First-principles data

With HSE06-D3(BJ)//r2SCAN+rVV10, we obtain for a neutral S atom on Si's site in Si(001) surface with a 2×1 surface unit cell and Cl termination (2.36 nm² cell) (remark: r2SCAN+rVV10 missed its lab check) an E<sub>seg</sub>(9→3), inter-row site, negative = favourable of 0.18 eV, an E(layer 4, between dimer rows) − E(layer 9) of 0.08 eV, a segregation energy to the 4th atomic layer from the 9th, under a dimer row (negative = energetically favored) of -0.13 eV and a sixth-layer segregation energy, referenced to the ninth layer, negative if favourable of -0.02 eV.